{"formula": "a-Sb–Te–Se (47 at.% Sb, 24 at.% Te and 29 at.% Se)", "xc": "r²SCAN+rVV10", "remark": "a learned potential made the glass; this method failed its lab check; its conductivities tend to be low", "Allen-Feldman thermal conductivity (100 K) [W/(m K)]": 0.151, "Allen-Feldman thermal conductivity (150 K) [W/(m K)]": 0.159, "Allen-Feldman thermal conductivity (200 K) [W/(m K)]": 0.162, "Allen-Feldman thermal conductivity (250 K) [W/(m K)]": 0.163, "Allen-Feldman thermal conductivity (400 K) [W/(m K)]": 0.165, "Allen-Feldman thermal conductivity (500 K) [W/(m K)]": 0.165}
{"formula": "a-Ge–Te–S (42 at.% Ge, 20 at.% Te and 38 at.% S)", "xc": "r²SCAN+rVV10", "remark": "a learned potential made the glass; this method failed its lab check; its conductivities tend to be low", "Allen-Feldman thermal conductivity (100 K) [W/(m K)]": 0.153, "Allen-Feldman thermal conductivity (150 K) [W/(m K)]": 0.166, "Allen-Feldman thermal conductivity (200 K) [W/(m K)]": 0.172, "Allen-Feldman thermal conductivity (250 K) [W/(m K)]": 0.175, "Allen-Feldman thermal conductivity (400 K) [W/(m K)]": 0.179, "Allen-Feldman thermal conductivity (500 K) [W/(m K)]": 0.180}
{"formula": "a-Ge–Si–Te–Se (20 at.% Ge, 30 at.% Si, 19 at.% Te and 31 at.% Se)", "xc": "r²SCAN+rVV10", "remark": "a learned potential made the glass; this method failed its lab check; its conductivities tend to be low", "Allen-Feldman thermal conductivity (600 K) [W/(m K)]": 0.162}
{"formula": "a-SiAlMgOx (Si:Al:Mg = 50:37:13)", "xc": "r²SCAN+rVV10", "remark": "a learned potential made the glass; this method failed its lab check; its conductivities tend to be low", "Allen-Feldman thermal conductivity (100 K) [W/(m K)]": 0.484, "Allen-Feldman thermal conductivity (150 K) [W/(m K)]": 0.698, "Allen-Feldman thermal conductivity (200 K) [W/(m K)]": 0.849, "Allen-Feldman thermal conductivity (250 K) [W/(m K)]": 0.957, "Allen-Feldman thermal conductivity (400 K) [W/(m K)]": 1.14, "Allen-Feldman thermal conductivity (500 K) [W/(m K)]": 1.21}
{"formula": "amorphous N55Si40H5 at 2.577 g/cm³", "xc": "r²SCAN+rVV10", "remark": "a learned potential made the glass; the glass is under strong stress; this method failed its lab check; its conductivities tend to be low", "Allen-Feldman thermal conductivity (600 K) [W/(m K)]": 1.57}
{"formula": "a-In-Ga-Sn-O (cation ratio In:Ga:Sn = 57:24:19)", "xc": "r²SCAN+rVV10", "remark": "a learned potential made the glass; this method failed its lab check; its conductivities tend to be low", "Allen-Feldman thermal conductivity (100 K) [W/(m K)]": 0.448, "Allen-Feldman thermal conductivity (150 K) [W/(m K)]": 0.592, "Allen-Feldman thermal conductivity (200 K) [W/(m K)]": 0.692, "Allen-Feldman thermal conductivity (250 K) [W/(m K)]": 0.761, "Allen-Feldman thermal conductivity (400 K) [W/(m K)]": 0.867, "Allen-Feldman thermal conductivity (500 K) [W/(m K)]": 0.899}
{"formula": "a-GeNbBiOx (Ge:Nb:Bi = 75:18:7)", "xc": "r²SCAN+rVV10", "remark": "a learned potential made the glass; the cells have voids; this method failed its lab check; its conductivities tend to be low", "Allen-Feldman thermal conductivity (100 K) [W/(m K)]": 0.315, "Allen-Feldman thermal conductivity (150 K) [W/(m K)]": 0.401, "Allen-Feldman thermal conductivity (200 K) [W/(m K)]": 0.455, "Allen-Feldman thermal conductivity (250 K) [W/(m K)]": 0.493, "Allen-Feldman thermal conductivity (400 K) [W/(m K)]": 0.558, "Allen-Feldman thermal conductivity (500 K) [W/(m K)]": 0.581}
{"formula": "a-Si0.224C0.645N0.132:H (24 at.% H, ρ = 1.893 g/cm³)", "xc": "r²SCAN+rVV10", "remark": "a learned potential made the glass; this method failed its lab check; its conductivities tend to be low", "Allen-Feldman thermal conductivity (100 K) [W/(m K)]": 0.338, "Allen-Feldman thermal conductivity (150 K) [W/(m K)]": 0.516, "Allen-Feldman thermal conductivity (200 K) [W/(m K)]": 0.651, "Allen-Feldman thermal conductivity (250 K) [W/(m K)]": 0.751, "Allen-Feldman thermal conductivity (400 K) [W/(m K)]": 0.923, "Allen-Feldman thermal conductivity (500 K) [W/(m K)]": 0.982}
{"formula": "a-ZrAlNbYOx (Zr:Al:Nb:Y = 36:26:23:15)", "xc": "r²SCAN+rVV10", "remark": "a learned potential made the glass; this method failed its lab check; its conductivities tend to be low", "Allen-Feldman thermal conductivity (600 K) [W/(m K)]": 1.18}
{"formula": "amorphous Al43Na29Si28 oxide", "xc": "r²SCAN+rVV10", "remark": "a learned potential made the glass; this method failed its lab check; its conductivities tend to be low", "Allen-Feldman thermal conductivity (600 K) [W/(m K)]": 1.08}
{"formula": "amorphous As29Ga18S53", "xc": "r²SCAN+rVV10", "remark": "a learned potential made the glass; this method failed its lab check; its conductivities tend to be low", "Allen-Feldman thermal conductivity (100 K) [W/(m K)]": 0.187, "Allen-Feldman thermal conductivity (150 K) [W/(m K)]": 0.207, "Allen-Feldman thermal conductivity (200 K) [W/(m K)]": 0.217, "Allen-Feldman thermal conductivity (250 K) [W/(m K)]": 0.222, "Allen-Feldman thermal conductivity (400 K) [W/(m K)]": 0.229, "Allen-Feldman thermal conductivity (500 K) [W/(m K)]": 0.231}
{"formula": "a-As–Te–Se–S (27 at.% As, 29 at.% Te, 17 at.% Se and 27 at.% S)", "xc": "r²SCAN+rVV10", "remark": "a learned potential made the glass; this method failed its lab check; its conductivities tend to be low", "Allen-Feldman thermal conductivity (600 K) [W/(m K)]": 0.137}
{"formula": "amorphous Si36H35N29 at 2.274 g/cm³", "xc": "r²SCAN+rVV10", "remark": "a learned potential made the glass; this method failed its lab check; its conductivities tend to be low", "Allen-Feldman thermal conductivity (600 K) [W/(m K)]": 0.973}
{"formula": "a-Ge–Si–As–Se (19 at.% Ge, 11 at.% Si, 29 at.% As and 41 at.% Se)", "xc": "r²SCAN+rVV10", "remark": "a learned potential made the glass; this method failed its lab check; its conductivities tend to be low", "Allen-Feldman thermal conductivity (600 K) [W/(m K)]": 0.167}
{"formula": "a-SiAlOx (Si:Al = 73:27)", "xc": "r²SCAN+rVV10", "remark": "a learned potential made the glass; this method failed its lab check; its conductivities tend to be low", "Allen-Feldman thermal conductivity (600 K) [W/(m K)]": 1.16}
{"formula": "a-Ge–As–Se (25 at.% Ge, 45 at.% As and 30 at.% Se)", "xc": "r²SCAN+rVV10", "remark": "a learned potential made the glass; this method failed its lab check; its conductivities tend to be low", "Allen-Feldman thermal conductivity (100 K) [W/(m K)]": 0.163, "Allen-Feldman thermal conductivity (150 K) [W/(m K)]": 0.175, "Allen-Feldman thermal conductivity (200 K) [W/(m K)]": 0.180, "Allen-Feldman thermal conductivity (250 K) [W/(m K)]": 0.183, "Allen-Feldman thermal conductivity (400 K) [W/(m K)]": 0.185, "Allen-Feldman thermal conductivity (500 K) [W/(m K)]": 0.186}